Computed values

- orthorhombic Mg-In-Bi compound MgInBi (Pnma, No. 62), (001) face, 12.8 Å film: WC (remark: doubtful) work function 3.93 eV
- orthorhombic beryllium cadmium selenide Be$_{2}$CdSe$_{3}$ (Fdd2, No. 43), (010) face, 17.4 Å film: r2SCAN surface energy 0.40 J/m^2
- Sb1 Si1 Te2 Y4 (P2/m), neutral silicon self-interstitial, 32-atom cell: HSE06 DOS near E$_{F}$ (about ±0.4 eV) 0.276 states/eV per atom
- orthorhombic barium ytterbium nickel oxide BaYb$_{2}$NiO$_{5}$ (Immm, No. 71), (100) face, 7.4 Å film: optPBE-vdW (remark: doubtful: the cells may be in different spin or electronic states, so their differences needn't come from the stated change; 4f moments left out) magnetic moment 0.00 μB per atom
- tetragonal Zr-Ta-Nb compound ZrTa$_{3}$Nb$_{4}$ (P4/mmm, No. 123), substitutional Hf impurity at the Zr site (Hf$_{Zr}$), 1 in 4: r2SCAN DOS near E$_{F}$ (about ±0.4 eV) 1.428 states/eV per atom
- orthorhombic lead tin selenide PbSnSe$_{2}$ (Cmmm, No. 65), (100) face, 10.6 Å film: HISS calculated bandgap 0.00 eV
- monoclinic TiPt$_{3}$S$_{3}$Te$_{5}$ (Cm, No. 8): rev-vdW-DF2 average volume per atom 23.5 Å³ per atom
- MgYAgAu (I4/mmm): r2SCAN+SOC heat of formation -0.53 eV/atom
- hexagonal calcium selenide (P6$_{3}$/mmc, No. 194): r2SCAN0 calculated bandgap 3.53 eV [measured: CaSe (NaCl type, Fm-3m): band gap 3.85 eV (single crystal, 2 K, indirect, X conduction band to Γ valence band)]
- tetragonal La-Al compound La$_{3}$Al$_{2}$ (P4/mbm, No. 127): LDA DOS near E$_{F}$ (about ±0.4 eV) 1.391 states/eV per atom
- rhombohedral zirconium aluminum oxide Zr$_{6}$AlO (R$\bar{3}$, No. 148): HISS calculated bandgap 0.00 eV
- tetragonal cesium palladium mercury bromide Cs$_{2}$PdHgBr$_{6}$ (I4/mmm, No. 139), substitutional S impurity at the Br site (S$_{Br}$) (next to 1 Pd), 1 in 24: PBEsol ΔE$_{sub}$ 2.04 eV